{"formula": "aqueous-phase reaction of OH⁻ with Ge(GeH3)(OH)2-GeH3 (Ge cluster model) that breaks the Ge-Ge bond", "case": "1 M etchant, 4 more waters treated explicitly, associative channel", "xc": "ωB97M-V/SMD//B3LYP-D4", "remark": "this method missed its lab check; ωB97M-V's barriers for Ge and SiGe are far above those from measured etch rates", "Gibbs energy barrier at 25 °C (largest rise from the reactants or any minimum reached first) [kJ/mol]": 68.2, "log10 of the Eyring rate per bond in s⁻¹ (25 °C, 1 mol/L of etchant)": 0.8, "log10 of the second-order Eyring rate constant per bond in L mol⁻¹ s⁻¹ (25 °C, dilute limit)": 0.8}